CrSeBr, S substituting for Se in a sheet, 1 in 12
functional: PBEsol
net spin magnetic moment per cell: 36 μB
maximum site-projected spin moment: 2.897 μB

LaVO$_4$ (space group P2$_1$/c, #14), Ti incorporated on the La sublattice, 1 out of 4
functional: r²SCAN
net spin magnetic moment per cell: 1 μB
maximum site-projected spin moment: 0.617 μB

V$_5$S$_8$ (space group C2/m, #12), Br incorporated on the S sublattice (site 2 of 3), 1 out of 16
functional: vdW-DF2
remark: doubtful: the moment doesn't fit the electron count, so bands are partly filled on this k-mesh
net spin magnetic moment per cell: 9.14 μB
maximum site-projected spin moment: 1.642 μB

Mg$_3$ZnSn$_2$O$_8$ (space group Imm2, #44), neutral vacancy on the Mg sublattice (6-fold site), supercell size: 28 atoms
functional: PBEsol
net spin magnetic moment per cell: 2 μB
maximum site-projected spin moment: 0.422 μB

Na$_2$ZnSn$_2$S$_6$ (space group Fdd2, #43), Hg incorporated on the Na sublattice, 1 out of 8
functional: r2SCAN+rVV10
net spin magnetic moment per cell: 1 μB
maximum site-projected spin moment: 0.308 μB

K$_2$SrCr$_2$O$_8$ (space group R$\bar{3}$m, #166), neutral vacancy on the Cr sublattice, supercell size: 26 atoms
functional: BEEF-vdW
remark: doubtful: the cell's symmetry or starting geometry may have kept it from a lower structure
net spin magnetic moment per cell: 6 μB
maximum site-projected spin moment: 1.318 μB

kutnahorite (CaMnC$_2$O$_6$), La incorporated on the Ca sublattice, 1 out of 4
functional: r²SCAN
net spin magnetic moment per cell: 19 μB
maximum site-projected spin moment: 4.504 μB

Sr$_3$Cr$_2$O$_8$ (space group C2, #5), neutral vacancy on the Sr sublattice (8-fold site), supercell size: 26 atoms
functional: N12
net spin magnetic moment per cell: 2 μB
maximum site-projected spin moment: 0.821 μB

zircon ScVO$_4$, Pb incorporated on the Sc sublattice, 1 out of 6
functional: r²SCAN
net spin magnetic moment per cell: 1 μB
maximum site-projected spin moment: 0.218 μB

HfTi$_2$VSe$_8$, Cl incorporated on the Se sublattice (next to 1 Hf and 2 Ti) in a sheet, 1 out of 16
functional: HSE06
remark: doubtful: the cells may be in different spin or electronic states, so their differences needn't come from the stated change
net spin magnetic moment per cell: 4 μB
maximum site-projected spin moment: 1.852 μB

Gd2O3 (space group Ia-3), Hf substituting for Gd (site 1 of 2), 1 in 16
functional: PBEsol
net spin magnetic moment per cell: 104.1 μB
maximum site-projected spin moment: 6.828 μB

Hf$_3$TiS$_2$Se$_6$ (space group P3m1, #156), neutral vacancy on the Hf sublattice (site 1 of 3), supercell size: 48 atoms
functional: MGGAC
remark: doubtful: the moment doesn't fit the electron count, so bands are partly filled on this k-mesh
net spin magnetic moment per cell: 3.4 μB
maximum site-projected spin moment: 0.382 μB